gas-phase dissociative ionization e⁻ + RhCp(CO)(PH3) → RhCp(CO) + PH3⁺ + 2 e⁻ by ωB97M-V//ωB97X-D3(BJ) (remark: not checked against measurements; a ground state's spin is unsure) => thermochemical threshold at 0 K 11.74 eV
bare Co(0001), reaction Ru(tmm)(CO)3 → C7H5O3Ru* + H* (by C-H scission; Ru(tmm)(CO)3 = tricarbonyl(trimethylenemethane)ruthenium) at a full inhibitor layer of acetylacetone (enol) (bound by Hacac → C5H7O2* + ½ H2; 2.7 per nm²), less one molecule per cell,, 1.47 nm² cell, gas at 10 Pa by transition-state theory on rev-vdW-DF2//r2SCAN+rVV10 (remark: not checked against measurements; an unconfirmed saddle; no path to this product was searched; the inhibitors move aside, over an unknown barrier; with estimated vibrations) => log10 of the backward rate constant (s⁻¹) at 250 °C 7.3
adlayer of Me-amd on Al-terminated θ-CuAl2(001), 1.46 nm² cell, Me-amd: N,N'-dimethylacetamidinate by rev-vdW-DF2 => eΦ at an adsorbate coverage of 2.7 per nm² 2.07 eV, adsorbate Bader charge, averaged over the adlayer, at 2.7 adsorbates/nm² -1.00 e, eΦ at an adsorbate coverage of 3.4 per nm² 1.83 eV, adsorbate Bader charge, averaged over the adlayer, at 3.4 adsorbates/nm² -1.01 e
CdI2-type HfS2, carbon in an interstitial position by DD-RSH-CAM => nearest-neighbour distance dNN of C (neighbour: S), charge +4 1.70 Å, nearest-neighbour distance dNN of C (neighbour: S), charge +3 1.73 Å, nearest-neighbour distance dNN of C (neighbour: S), charge +1 1.57 Å, nearest-neighbour distance dNN of C (neighbour: S), charge 0 1.61 Å, nearest-neighbour distance dNN of C (neighbour: S), charge -1 1.66 Å, nearest-neighbour distance dNN of C (neighbour: S), charge -2 1.69 Å
clean Si(001)-2×1 with −3.0% in-plane biaxial strain, reaction SiH4(g) → SiH3* + H* (dissociative adsorption) at the two atoms of one dimer (bare Si and bare Si), 2.22 nm² supercell by rev-vdW-DF2//r2SCAN+rVV10 (remark: not checked against measurements) => binding energy before reaction (negative if bound) -0.37 eV, energy of the product relative to the separated reactants -1.98 eV
PtSi (Pnma), freestanding (010) thin film (t = 0.54 nm), 3 ML, T = 300 K, I ∥ [001] by PBEsol on rescaled r2SCAN geometries (remark: not checked against measurements) => ballistic conductance per unit width G/W 3.17 G₀/nm, ballistic conductance normalised to cross-sectional area 0.455 ×10¹⁵ S/m², ratio of ballistic conductance per cross-sectional area to that of the bulk 1.14, electrical conductivity normalized to the bulk value for the same constant relaxation time 0.723
gas-phase Ru(CO)2(N2)⁺ production via e⁻ + Ru(CO)3(N2) → Ru(CO)2(N2)⁺ + CO + 2e⁻ by ωB97M-V//ωB97X-D3(BJ) (remark: not checked against measurements; unsure, as CCSD(T) disagrees) => thermochemical threshold at 0 K 8.57 eV
pristine bixbyite In2O3(111) surface, ligand transfer O* + Hacac → O-H* + acac*, which hands acac to a top In atom (originally bonded to 5 O), 1.78 nm² supercell by transition-state theory on ωB97M-V//r2SCAN+rVV10 (remark: not checked against measurements) => log10 k_ads→TS (s⁻¹) at 150 °C, adsorbed state as reactant 10.3, log10 k_ads→TS (s⁻¹) at 250 °C, adsorbed state as reactant 10.8, log10 k_ads→TS (s⁻¹) at 350 °C, adsorbed state as reactant 11.2
O vacancy near the interface of SiO2 on polar GaN surfaces, 5.8 Å inside the a-SiO2 layer, measured from interface 1 with the Ga-face (0001) of GaN, site bonded to 2 Si atoms by r2SCAN meta-GGA (remark: one site in one model; shallow levels aren't counted) => equilibrium charge state with EF = E_VBM of GaN 2 e, stable charge state for the Fermi level at the GaN conduction band minimum 0.00 e
interfacial Sn in the Cu(111)/bcc-Ta(110) coincidence-lattice supercell, solute coverage 1 atom per 0.78 nm², 14:10 coincidence cell, 10.2° rotation, Ta strained 3.1% and -2.7% by r2SCAN meta-GGA (remark: this method missed its lab check; an idealized interface, with no sites tried inside the Ta; the conductor would break within itself first) => Rice-Wang change in work of separation per solute atom, solute on the Ta fracture surface (negative if embrittling) -0.79 eV, change in work of separation per unit area (solute on the Ta fracture surface) -0.16 J/m2
H3PO4-assisted Si-O hydrolysis step in aqueous etching of SiO2 (modeled by the Si(OH)3-OSiH3 cluster), 3 extra explicit H2O, [etchant] = 1 M, associative pathway by B3LYP-D4/C-PCM (remark: this method missed its lab check) => Gibbs free energy rise ΔG (25 °C, between the two barrier-defining points of ωB97M-V) 81.9 kJ/mol
Zr(NMe2)4 adsorbed on bare Ir(111), coverage 0.98 per nm², intact by vdW-DF2 => shortest Zr-Ir bond length between adsorbate and surface 3.00 Å
the reaction MoF6(g) + 7/2 SiH4(g) → MoSi2(s) + 3/2 SiF4(g) + 7 H2(g) by optB88-vdW//rev-vdW-DF2 (remark: this method missed its lab check, putting depositions too far uphill) => reaction energy (electronic) -7.54 eV, reaction free energy at 200 °C with each gas at 1 bar -9.59 eV, reaction free energy at 300 °C with each gas at 1 bar -9.98 eV, reaction free energy at 400 °C with each gas at 1 bar -10.39 eV
grain boundary diffusion of O along the Σ3(111)[1-10] symmetric tilt boundary of fcc Cu by RPBE (remark: the same calculation in r2SCAN missed its lab check) => ΔE_seg (reference: most stable solute site in bulk Cu, negative = segregation favored) -0.08 eV
gas-phase dissociative ionization e⁻ + Ru(CO)4(thf) → Ru(CO)3(thf) + CO⁺ + 2 e⁻, thf: tetrahydrofuran by B2GP-PLYP-D3(BJ)//ωB97X-D3(BJ) (remark: not checked against measurements) => thermochemical threshold at 0 K 15.10 eV
Ni3Al (Pm-3m), bound C–vacancy pair, with the vacancy on the Ni site,, C coordinated by 5 Ni by r2SCAN meta-GGA (remark: not checked against measurements; run without spin, though r2SCAN would give the crystal moments) => interstitial C–vacancy binding energy without zero-point correction (positive = attractive) 0.17 eV, binding energy Eb between the vacancy and the C interstitial (zero-point vibrations included, positive if binding is favourable) 0.18 eV
(10-14)[1-210] STGB in hcp Ru by r2SCAN meta-GGA (remark: this method missed its lab check) => specific grain boundary energy 1.865 J/m2, excess volume per unit area 0.28 Å
clean TiN(100) surface, S atom (bonded to 3 O and C) of intact adsorbed MeSO3H, 0.86 nm⁻² coverage by PBEsol ΔSCF on r2SCAN+rVV10 geometries (remark: not checked against measurements; at best metastable, as a reacted form is lower) => core-level S 2p3/2 binding-energy shift (relative to S bonded to 3 O and C in gaseous MeSO3H, after adding the adsorbate-free surface's work function) -2.28 eV
N vacancy near the interface of Si3N4 on polar Al0.25Ga0.75N surfaces, d = 3.3 Å from interface 2 into Al0.25Ga0.75N, (000-1) N-face of Al0.25Ga0.75N abutting Si3N4, NN: 1 Al + 3 Ga by TASK (remark: one site in one model; not converged with the cell's size; the same calculation in HSE06 missed its lab check) => (+3/+1) charge transition level above the VBM of Al0.25Ga0.75N 0.30 eV
Al(CH3CH(CH2)CH3)3 adsorbed on Al-terminated RuAl(100) precovered with 14.9 Al per nm², 1.61 nm² cell by r2SCAN+rVV10//rev-vdW-DF2 (remark: the same calculation in rev-vdW-DF2 missed its lab check on clean surfaces; an adsorbed state may be short-lived; the layer is metastable; it binds differently on the clean surface) => E_ads − E_ads(clean surface), positive if weaker 0.51 eV
polar o-phase (Pca21) ZrO2 (011) film with 8 layers of metal ions and vacuum on both sides, polar c axis, 1 O replaced by 2 F apiece on each surface per 38 Å² cell, faces labeled by the as-cut polarization by r2SCAN+rVV10 (remark: not checked against measurements; the film left that phase as it relaxed, and what it became depends on the search) => mean bond length of F bound to 1 cation (at the polarization's negative face) 1.91 Å, mean Bader charge of F bound to 1 cation (at the polarization's negative face) -0.70 e, average bond length d_avg of F coordinated to 2 metal atoms at the surface with negative polarization charge 2.19 Å, mean Bader charge on F atoms coordinated to 2 cations on the negatively poled surface -0.80 e, average bond length d_avg of O coordinated to 3 metal atoms at the surface with negative polarization charge 2.11 Å, mean Bader charge on O atoms coordinated to 3 cations on the negatively poled surface -1.30 e
polar o-phase (Pca21) HfO2 (001) film with 3 layers of metal ions and vacuum on both sides, polar direction c, 26 Å² surface cell with 1 H⁺ attached to the negative face and 1 OH⁻ to the positive face by LDA on r2SCAN+rVV10 geometries (remark: not checked against measurements; sensitive to the arrangement of H) => vacuum level (VL) offset of the +P face with respect to the −P face -0.17 eV
β-Si3N4 (P63/m), chromium in an interstitial position by r2SCAN with HSE06 band edges (remark: a lower state may be missing; a further charge may be stable) => lowest stable defect charge state -3 e
one Ga interstitial in porous carbon-doped oxide (SiCOH) with a methyl-to-Si ratio of 2/3, charge state +1, ground-state site in each structural model, averaged over models by r2SCAN meta-GGA (remark: the glass is a bond-switching model) => net Bader charge of Ga 0.83 e, total spin moment M_tot 0 μ_B
cluster of 3 copper atoms on a (0001)-oriented 4H-SiC substrate passivated with one H per uppermost Si atom, lowest total energy among the structures sampled, no cluster-surface reaction by r2SCAN+rVV10 (remark: this method missed its lab check; rests on an intact structure that is metastable against reacting with the surface) => Eb/n relative to isolated adatoms (positive = attractive) 1.15 eV, adatom detachment energy (one atom, final state an isolated adatom) 1.65 eV, formation energy per atom with respect to bulk metal 2.24 eV, E_bind per atom, free-atom reference (positive = stable) 1.90 eV
gaseous SnH3(SiH3), name: trihydrido(silyl)tin by PBE0-D3(BJ)//ωB97X-D3(BJ) (remark: not checked against measurements) => vertical ionization potential 10.01 eV, adiabatic ionization potential 9.01 eV
amorphous-phase InGaZnO4, Zn atom (neighbours O at 1.96, 1.97, 1.97 and 2.38 Å; nearest metal In at 3.04 Å; 2.77 Å from the defect) at an O vacancy (charge +2; the missing O was bonded to 1 Ga and 2 Zn; nearest metals Zn at 2.2 Å, Ga at 2.5 Å, Zn at 2.8 Å, Ga at 3.1 Å and Ga at 3.5 Å) by HSE06 on r2SCAN geometries (remark: such values missed their lab check; a learned potential made the glass) => ⁶⁷Zn NQCC (C_Q) 45.4 MHz, quadrupole asymmetry parameter η 0.33
electron-attachment-induced cleavage of vapor-phase B2Cl4 into neutral BCl2BCl and the atomic chlorine anion, parent molecule: diboron tetrachloride by ωB97M-V//ωB97X-D3(BJ) (remark: not checked against measurements) => thermochemical threshold at 0 K 1.15 eV
MoO(H2O)(NH2) adsorbed on the Mo/N-terminated (001) surface of β-Mo2N by rev-vdW-DF2 (remark: this method missed its lab check) => formation energy (reference phases: Mo(s), NH3(g), H2O(g), H2(g)) -2.62 eV
hcp Ti (31-41) twin boundary by r2SCAN meta-GGA (remark: may depend on the cell's size) => nearest-neighbor Ti-Ti distance (shortest) 2.55 Å
the gas-phase reaction CuCl(NCMe) → CuCl + MeCN, NCMe: acetonitrile by PBE0-D3(BJ) (remark: this method missed its lab check) => enthalpy of bond dissociation at 298 K 173.4 kJ/mol, ΔS of reaction at T = 298 K and p = 1 bar 145 J/(mol K)
K_ad on free-standing ML InSe by r2SCAN+rVV10 (remark: depends on the cell's size; not checked against measurements) => formation energy of the neutral defect relative to bulk bcc K -1.03 eV